compound	space group	case	theory	remark	result
trimethylsilylated amorphous SiO2 (2.1 OSiMe3 and 2.1 OH per nm²)	-	one impact of a neutral 50 eV Ar atom, normal incidence, impact parameter 1.65 Å to H (1.5 Å above the top) and 0.92 Å to O (1.2 Å below the top), slab at 0 K	r2SCAN molecular dynamics	the total energy wasn't well conserved; one trajectory, not a mean; a learned potential made the glass	maximum O recoil energy in the slab 13.46 eV; maximum Si recoil energy in the slab 4.11 eV; maximum H recoil energy in the slab 1.03 eV; maximum C recoil energy in the slab 2.63 eV
individual Pt adatom on Rh(111) at +3% (tensile) in-plane biaxial strain	-	-	GGA-PBEsol	-	closest Rh separation at the diffusion saddle point (lowest-barrier hop) 2.45 Å; perpendicular height at the transition state for the most favourable hop, referenced to the clean surface's highest atom 1.90 Å; QTAIM (Bader) charge at the saddle point of the lowest-barrier hop -0.24 e; absolute Hirshfeld spin moment of the adatom at the saddle point of the easiest hop 0.00 μB
wurtzite aluminum nitride	P63mc, no. 186	pair made of a N vacancy and substitutional Zr on the Al site, charge -1, spin 1/2, about Cs symmetry, nucleus: Zr with 4 N at 2.12 to 2.86 Å, part of the defect and with the most spin	PBEsol on HSE06 geometries	hardly checked against measurements for such a metal; much of the isotropic part may be the PAW potential's error; the isotropic part is numerically unsure by about 3 MHz; the orbital term is left out, and may be large; the isotropic part lacks core polarization	a_iso(⁹¹Zr) -2.50 MHz
monoclinic zirconia	-	substitutional Ni on the Zr site, charge -2, spin 1, about C1 symmetry, nucleus: O with 2 Zr at 1.97 to 2.09 Å and 1 Ni at 1.98 Å, 1.98 Å from the atom with the most spin	r2SCAN on HSE06 geometries	-	eQV_zz/h at the ¹⁷O nucleus -1.08 MHz; site spin magnetisation (Voronoi-cell integration) 0.055 electrons
CH3CCH adsorbed on Al-terminated NiAl(100)	-	-	optB88-vdW//rev-vdW-DF2	the same calculation in rev-vdW-DF2 missed its lab check on binding energies	harmonic ΔG_ads at 200 °C, 10 Pa -1.64 eV; harmonic ΔG_ads at 300 °C, 10 Pa -1.36 eV; harmonic ΔG_ads at 400 °C, 10 Pa -1.10 eV
a Ge dangling bond (backed by three O) near the interface of GeO2 on Ge(111)	-	5.9 Å into the amorphous GeO2 from interface 2	r²SCAN	one site in one model; the same calculation in HSE06 missed its lab check	(0/-1) charge transition level above the Ge VBM 0.22 eV
alpha-alumina	R-3c, no. 167	interstitial Fe atom, M_tot = 3 μ_B at q = +1, M_tot = 2 μ_B at q = 0	DD-r2SCAN	such values missed their lab check	Franck–Condon relaxation energy in charge state +1 after a vertical transition from charge state 0 1.32 eV; S (q = +1, from the q = 0 geometry) 16; effective phonon energy at charge +1, +1/0 configuration coordinate 75 meV; Franck–Condon relaxation energy in charge state 0 after a vertical transition from charge state +1 1.29 eV; S (q = 0, from the q = +1 geometry) 16; effective phonon energy at charge 0, +1/0 configuration coordinate 74 meV
a-InZnO (In:Zn = 2:1)	-	O atom (bonded to 3 In and 1 Zn; 3.33 Å from the defect) at an O vacancy holding one H (charge +1; as H on metal; the missing O was bonded to 3 In; nearest metals In at 2.1 Å, In at 2.2 Å, In at 2.5 Å, Zn at 3.1 Å and Zn at 3.1 Å)	HSE06 on r2SCAN geometries	such values missed their lab check; a learned potential made the glass	nuclear quadrupole coupling constant C_Q of ¹⁷O 3.33 MHz
gaseous ZrH3	-	name: zirconium trihydride	binary-encounter-Bethe (BEB) theory on G0W0 levels//ωB97X-D3(BJ)	not checked against measurements	total cross section for ionization by electron impact at 8 eV 0.0394 Å²; total cross section for ionization by electron impact at 10 eV 0.304 Å²; total cross section for ionization by electron impact at 12 eV 1.07 Å²; total cross section for ionization by electron impact at 15 eV 2.63 Å²; total cross section for ionization by electron impact at 20 eV 4.51 Å²; total cross section for ionization by electron impact at 30 eV 6.36 Å²
indium phosphide (InP)	F-43m, no. 216	Li interstitial at the (111) intrinsic stacking fault, net charge +1, measured from its minimum-energy bulk position on whichever side of the polar fault is lower in energy	PBEsol on rescaled r2SCAN geometries (VASP)	not checked against measurements; uncertain by about 0.005 eV from the potential step across the fault	site energy at 2.1 Å from the fault center toward the cation face, next to 3 P 0.157 eV; site energy at 5.6 Å from the fault center toward the cation face, next to 4 P -0.002 eV
Al7BN8	Cm, no. 8	interstitial Co atom, ordered alloy	r²SCAN	-	QTAIM charge of the Co atom with the defect in the +3 charge state 0.95 e; QTAIM charge of the Co atom with the defect in the +1 charge state 0.58 e; QTAIM charge of the Co atom with the defect in the 0 charge state 0.22 e; QTAIM charge of the Co atom with the defect in the -1 charge state -0.25 e
CH3N(CH3)CH2CH2NCH2* on Al-terminated Ni2Al3(10-11)	-	-	r2SCAN+rVV10//rev-vdW-DF2	the same calculation in rev-vdW-DF2 missed its lab check on binding energies	harmonic ΔG_ads at 200 °C, 10 Pa -1.74 eV; harmonic ΔG_ads at 300 °C, 10 Pa -1.42 eV; harmonic ΔG_ads at 400 °C, 10 Pa -1.09 eV
Mo(CH3O)2F4 + CH3OH → Mo(CH3O)3F3 + HF (gas-phase protonolysis)	-	-	ωB97X-D3(BJ)	-	H-F bond length in the second product (bond formed by the reaction) 0.93 Å; BO_Mayer(H–F) of the new bond in product 2 0.97
lone niobium adatom on a hexagonal BN monolayer	-	-	GGA-PBEsol	the same calculation in r2SCAN+rVV10 missed its lab check on metal adatoms	E_b of the adatom relative to the free atom (negative = bound) -1.117 eV
amorphous 1:4:1 indium-gallium-zinc oxide	-	H atom (of a hydroxyl; nearest O at 0.995 and 1.69 Å; its O has Ga at 1.87 Å (which has 4 O), Ga at 2.15 Å (5 O), In at 2.34 Å (6 O)) at interstitial H (charge +1; as a hydroxyl; nearest metals Ga at 2.2 Å, Zn at 2.4 Å, Ga at 2.7 Å, In at 2.8 Å and In at 2.9 Å)	HSE06 on r2SCAN geometries	such values missed their lab check, which had only other elements; a learned potential made the glass	C_Q (e²qQ/h) of ²H 0.206 MHz; quadrupolar asymmetry parameter η_Q 0.06
amorphous 2:3:1 indium-gallium-zinc oxide	-	O atom (neighbours Ga at 1.90 Å (which has 4 O), Ga at 1.90 Å (4 O), Zn at 2.00 Å (4 O), Zn at 2.15 Å (4 O)), melt-quench model no. 8, without defects	r2SCAN ΔSCF	not checked against measurements; a learned potential made the glass	E_B(O 1s) − ⟨E_B(O 1s, defect-free film)⟩ 0.85 eV
beta-gallium oxide	-	substitutional vanadium on the Ga site, octahedral Ga site, +2 charge state	GGA-PBEsol	-	d(V–O) for the 2 closest O atoms 1.76 Å; V–O bond-stretching force constant (2 nearest O neighbours) 16.2 eV/Å²; distance between V and its 3rd closest O neighbor 1.87 Å; V–O bond-stretching force constant k (3rd closest O atom) 7.2 eV/Å²; d(V–O) for the 4th nearest O atom 1.94 Å; V–O stretching force constant for the 4th nearest O atom 4.1 eV/Å²
an N vacancy near the interface of Si2N2O on Si(001)	-	2.4 Å into the amorphous Si2N2O from interface 1, at a site bonded to 3 Si	TASK	one site in one model; shallow levels aren't counted; the defect moves or rebonds away from this site	energetically favored charge state with E_F at the VBM of silicon 1 e; thermodynamically stable charge state for E_F at the Si CBM -1 e
amorphous In-Ga-Zn oxide (In:Ga:Zn = 2:1:3)	-	In atom (with a share of the trapped electrons; neighbours O at 2.09, 2.12, 2.27 and 2.54 Å; nearest metal Zn at 2.54 Å; 5.04 Å from the defect) at interstitial H (charge -1; as a hydroxyl; nearest metals Zn at 2.3 Å, Zn at 2.4 Å, Zn at 2.5 Å, Zn at 2.6 Å and In at 2.8 Å)	r²SCAN	a learned potential made the glass; metals trap two of the electrons, and in HSE06 such forms are almost never as stable as charge +1; includes a lasting rearrangement of the glass	n_s(defect) − n_s(no defect) within the same atom's sphere 0.17
thermal ALD of Ru on Ru(10-11) using Ru(acac)2(CO)2 and H2	-	doses: 10 Pa for 2 s then 100 Pa for 10 s, with 5 s purges, acac: acetylacetonate	a mean-field microkinetic model on r2SCAN+rVV10//rev-vdW-DF2 (worse than guessing on published processes)	this model missed its lab check; the precursor already loosens a ligand as it lands; the model has no sink for the precursor's carbon, so any that stays limits growth; self-limited growth, with solid C favoured	net growth per cycle (GPC) of Ru at 300 °C 0.21 atoms/nm²; net growth per cycle (GPC) of Ru at 400 °C 0.99 atoms/nm²
vapor-phase ligand metathesis of MoH2Cl3 with SiH4 giving MoH3Cl2 and SiH3Cl	-	-	ωB97X-D3(BJ)	-	internuclear separation of the reacting Mo–Cl bond in the first reactant 2.25 Å; Mo–Cl Mayer bond order in the first reactant (reacting bond) 1.08; Mo Hirshfeld charge (first reactant) 0.56 e; length of the reacting Si–H bond in the second reactant 1.48 Å; Mayer bond order of the second reactant's reacting silicon–hydrogen bond 0.96; Hirshfeld partial charge on the Si atom of the second reactant 0.29 e
H diffusion along the coincidence interface of Ru(0001) with Al-terminated α-Al2O3(0001)	-	matched at 3:1 surface cells, rotated by 30°, Al2O3 strained by -1.6% and -1.6%	r²SCAN	this method missed its lab check; an idealized interface; some host atoms leave their sites in the lowest form; the cell's two interfaces act on each other across the thin layer	excess energy of H on an interstitial site over the most favorable H configuration there 0.00 eV
CoCl2(10-14) with an extra CoCl2 formula unit	-	reaction Co(CH3CN)* + CH3CN(g) → Co(CH3CN)2* at the added Co atom (originally bonded to 4 Cl), 1.49 nm² surface cell	HSE06-D3(BJ)//r2SCAN+rVV10	not checked against measurements	ΔE of ligand uptake -0.76 eV
*MoF5 → *MoF4 + *F on CO*-precovered Mo(110), 10.7 CO* nm⁻²	-	surface cell area 1.12 nm²	harmonic transition-state theory on r2SCAN+rVV10//rev-vdW-DF2	the same calculation in rev-vdW-DF2 missed its lab check on clean surfaces' barriers; any barrier to entering the layer is left out; may be too fast, as any rise to the separated fragments isn't counted	log10(reaction probability per collision from the gas) at 300 °C, site blocking by the layer ignored 0.0